Computed values

With r2SCAN-L, we obtain for trigonal zirconium palladium arsenide (ZrPdAs) (P31m) a density of states within about 0.4 eV of the Fermi level of 0.615 states/eV per atom.
Calculations on Ba2HfZrSn4O14 (C2) with DFT-HSE06 yield a mean distance from Zr to its 6 nearest neighbours of 2.107 Å and a mean distance from Hf to its 6 nearest neighbours of 2.088 Å.
With DFT-PBEsol, we obtain for an iron-on-cobalt substitution (FeCo) in tetragonal intermetallic Ta4RhCo (P4/mcc) (site fraction 1/4) a density of states within about 0.4 eV of the Fermi level of 0.876 states/eV per atom.
With r2SCAN+rVV10, we obtain for rhombohedral Pb2SBr2 (R-3m) a volume of 31.3 Å³/atom.
With DFT-HSE06, we obtain for Hg substituting for B (site 1 of 2) in Cd2B2O5 (P-1) (1 in 8) a calculated widest gap near the Fermi level of 1.861 eV, a calculated gap between filled and empty levels of 1.861 eV, a net spin moment of the cell of 1 μB and a largest spin moment on one atom of 0.493 μB.
With DFT-r2SCAN, we obtain for S substituting for As (site 1 of 5) in In5GaAs5Sb (Cm) (1 in 15) (remark: doubtful) a substitution energy of -0.05 eV.
Calculations on the (110) surface of TaTcIrAl (F-43m) (8.7 Å film) with r2SCAN+SOC yield a work function of 4.69 eV.
With optB88-vdW, we obtain for orthorhombic intermetallic La2RhSn4 (110) (Amm2) (6.5 Å thick layer) (remark: doubtful: it includes the strain energy of another functional's geometry) a surface energy of 0.84 J/m2.
With DFT-PBEsol, we obtain for the (10-10) surface of CsMgBr3 (P63/mmc) (13.1 Å film) an ionization energy of 5.81 eV.
Calculations on a magnesium-on-indium substitution (MgIn) in tetragonal intermetallic Hf2Nb2In (I4/mmm) (site fraction 1/5) with DFT-r2SCAN yield a lattice constant a of 3.412 Å, a lattice constant c of 17.42 Å, a mean distance from the doped site to its 14 nearest neighbours of 3.229 Å and a change in volume per atom of 0.018 %.
Calculations on a silver-on-calcium substitution (AgCa) (next to 5 Br and 1 Cl) in monoclinic Ca2Br3Cl (Pm) (site fraction 1/8) with DFT-PBEsol yield a net spin moment of the cell of 1 μB and a largest spin moment on one atom of 0.304 μB.
With MACE-MPA-0 (machine-learned potential), we obtain for tetragonal intermetallic FePt2 (110) (I4/mmm) (9.6 Å thick layer) a surface energy of 2.13 J/m2.